First-principles data

Within r²SCAN+rVV10, the reaction CH3* → CH2* + H* (decomposition of an adsorbed fragment; the group's H moves to a surface P atom that is three or more bonds from its site, and its C atom bonds to a surface Ga atom that is two bonds from its site) at two bonded surface atoms (Ga-CH3 and P-H) on GaP(110) slab, otherwise clean (1.25 nm² surface cell) is found to have a newly formed H–P bond distance in the final state of 1.41 Å and a newly formed C–Ga bond distance in the final state of 2.09 Å.